- 4H-silicon carbide (P63mc), aluminum-aluminum pair (AlSi–AlSi), 4H polytype, charge 0, spin 1, on the quasi-cubic site of Si and the quasi-cubic site of Si, about Cs symmetry, nucleus: Si with 4 C at 1.84 to 1.89 Å, 1.84 Å from the atom with the most spin: PBEsol on HSE06 geometries (remark: the ground state is unsure; probably depends on the cell's size; the isotropic part lacks core polarization) ²⁹Si Fermi contact term 7.11 MHz, ²⁹Si dipolar hyperfine coupling T (A∥ = a_iso + 2T) -0.67 MHz